Simulation summary

Formula & System & Functional & Remark & Result \\
\hline
gas-phase reaction Hf(CH3)2Cp2 + SiH(NH2)3 → HfH(CH3)2Cp + Si(NH2)3(cyclo[CHCHCHCHCH]) & second reactant: a molecular model of a hydride on nitride; surface modeled: silicon nitride & ωB97M-V//ωB97X-D3(BJ) & another of the model's groups binds in the highest saddle, which may lie too low & Eckart tunneling factor at the highest transition state (100 °C) 1; Eckart tunneling factor at the highest transition state (200 °C) 1; Eckart tunneling factor at the highest transition state (300 °C) 1; Eckart tunneling factor at the highest transition state (400 °C) 1 \\
amorphous In-Ga-Zn oxide (In:Ga:Zn = 1:4:1) & O atom (bonded to 1 In and 2 Ga; 3.42 Å from the defect) at interstitial H (charge -1; as a hydroxyl; nearest metals Zn at 2.4 Å, Ga at 2.4 Å, Ga at 2.4 Å, Ga at 2.5 Å and Ga at 2.7 Å) & HSE06 on r2SCAN geometries & such values missed their lab check; a learned potential made the glass; metals trap two of the electrons, and in HSE06 such forms are almost never as stable as charge +1; includes a lasting rearrangement of the glass & quadrupole coupling C_Q of ¹⁷O 4.66 MHz \\